{"compound": "rhombohedral ordered PbS₀.₇₅Se₀.₁₂₅Te₀.₁₂₅", "space_group": "R-3m, no. 166", "system": "uniaxially strained by -1.5% along [0001]", "method": "WC", "E_strained − E_unstrained [meV atom⁻¹]": 0.954, "uniaxial tensile stress (negative in compression) [GPa]": -0.730}
{"compound": "monoclinic MnFe₃Ni₄", "space_group": "P2/m, no. 10", "system": "under biaxial strain of +1.5% in the (001) plane, other dimensions fixed", "method": "CHGNet 0.3.0 (machine-learned potential)", "E_strained − E_unstrained [meV atom⁻¹]": 3.457, "mean in-plane stress (negative in compression) [GPa]": 3.277}
{"compound": "orthorhombic ordered W₀.₅Mo₀.₅N", "space_group": "Imm2, no. 44", "system": "uniaxially strained by +0.5% along [100]", "method": "SevenNet-l3i5 (machine-learned potential)", "E_strained − E_unstrained [meV atom⁻¹]": 0.266, "uniaxial tensile stress (negative in compression) [GPa]": 1.671}
{"compound": "cassiterite (SnO₂)", "system": "uniaxially strained by -1.5% along [100]", "method": "PBE", "E_strained − E_unstrained [meV atom⁻¹]": 0.749, "uniaxial tensile stress (negative in compression) [GPa]": -1.356}
{"compound": "Ga2NP", "space_group": "P3m1", "system": "-0.75% uniaxial strain along [11-20]", "method": "PBE", "E_strained − E_unstrained [meV atom⁻¹]": 0.389, "uniaxial tensile stress (negative in compression) [GPa]": -1.070}
{"compound": "thortveitite-type In2Ge2O7", "space_group": "C2/m", "system": "-0.5% uniaxial strain along [001]", "method": "PBEsol", "E_strained − E_unstrained [meV atom⁻¹]": 0.140, "uniaxial tensile stress (negative in compression) [GPa]": -0.662}
{"compound": "monoclinic TaMo₃N₄", "space_group": "P2/m, no. 10", "system": "uniaxially strained by +1.5% along [001]", "method": "PET-OMAD-S (machine-learned potential)", "E_strained − E_unstrained [meV atom⁻¹]": 3.694, "uniaxial tensile stress (negative in compression) [GPa]": 8.077}
{"compound": "monoclinic ordered CuIn₀.₅Al₀.₅O₂", "space_group": "C2/m, no. 12", "system": "[001]–[010] shear strain: +3%", "method": "SevenNet-0 (machine-learned potential)", "E_strained − E_unstrained [meV atom⁻¹]": 2.114, "shearing stress (τ) [GPa]": 1.843}
{"compound": "hexagonal HfMoN₂", "space_group": "P-6m2, no. 187", "system": "[11-20]–[1-100] shear strain: +1.5%", "method": "PBEsol", "remark": "doubtful", "E_strained − E_unstrained [meV atom⁻¹]": 0.364}
{"compound": "InAl3O6", "space_group": "R3", "system": "+2.4% biaxial strain in the (0001) plane", "method": "MACE-MPA-0 (machine-learned potential)", "E_strained − E_unstrained [meV atom⁻¹]": 15.77, "mean in-plane stress (negative in compression) [GPa]": 10.40}
{"compound": "orthorhombic CuInPCl", "space_group": "I2₁2₁2₁, no. 24", "system": "biaxial ε∥ = +2%, (001) plane", "method": "PBEsol", "E_strained − E_unstrained [meV atom⁻¹]": 3.601}
{"compound": "rhombohedral Li₂Cd₂NP", "space_group": "R3m, no. 160", "system": "[0001]–[11-20] shear strain: +1.5%", "method": "MACE-MPA-0 (machine-learned potential)", "E_strained − E_unstrained [meV atom⁻¹]": 0.342, "shearing stress (τ) [GPa]": 0.456}